1. AgTmSe2 in R-3m, on the lattice of NaTmSe2: HSE06 largest local magnetic moment (spin contribution) 1.959 μB
2. IrCo2AgAl4 in C2/m, R-3m order: PBEsol DOS within ~0.4 eV of E_F 0.546 states/eV per atom
3. C₆H₄FN₃ in Fdd2: DD-r²SCANH+SOC calculated minimum vertical band gap 5.804 eV
4. C₄H₁₀N₄S₂ in P2₁/c: HSE06+D3 calculated band gap 4.7 eV
5. BeZnTe2 in P-4m2, -1.5% biaxial strain in the (001) plane: PBEsol mean atomic volume 25 A^3/atom
6. Cu₅Au₅Sn₂ in P2, at 7.5 GPa: PBEsol DOS within ~0.4 eV of E_F 0.281 states/eV per atom
7. ordered MgSnP₁.₅As₀.₅ in C2: HSE06 calculated band gap 1.9 eV
8. B2 CoGa, at 20 GPa: PBEsol+DMFT maximum long-time d-shell magnetic moment in the paramagnetic phase 0.165 μB, maximum instantaneous local moment of a d shell 1.332 μB, QP mass enhancement 1.398
9. ScRhPtSn in I-4m2: PBEsol+DMFT calculated band gap 0.0 eV
10. CSe₂ in P4₂/mnm, at 2 GPa: HISS (remark: doubtful) harmonic average of the effective mass of holes over crystal directions 0.587 m_0
11. NbMo₇ in P4/mmm, +2.4% shear strain between [100] and [001]: PBEsol DOS within ~0.2 eV of E_F 0.545 states/eV per atom, energy difference ΔE with respect to the unstrained lattice 2.882 meV per atom, σ_shear 2.468 GPa
12. ordered Sr₃Al₀.₅In₀.₅O in Fm-3m, +0.75% biaxial strain in the (001) plane: r²SCAN-L DOS within ~0.2 eV of E_F 0.895 states/eV per atom
13. Pb2SiO4 in Pnma: HSE06 calculated band gap 4.3 eV
14. ZrB2C in R-3m: r2SCAN DOS within ~0.4 eV of E_F 0.291 states/eV per atom, shear modulus (VRH average) 119.4 GPa, Young's modulus (Voigt–Reuss–Hill average) 301.1 GPa, second-order elastic constant C11 527.3 GPa, second-order elastic constant C12 134.3 GPa, second-order elastic constant C13 64.68 GPa
15. CH3GeNO in Pnma: SevenNet-l3i5+D3(BJ) (machine-learned potential) mean atomic volume 14 A^3/atom
16. Sc₂OsCu in P4/mmm: HSEsol second-order elastic constant C13 82.01 GPa, second-order elastic constant C33 141.9 GPa, second-order elastic constant C44 63.80 GPa, VRH Poisson's ratio 0.287, speed of sound (longitudinal, polycrystalline) 4.807 km/s, transverse sound velocity v_t of the polycrystalline aggregate 2.628 km/s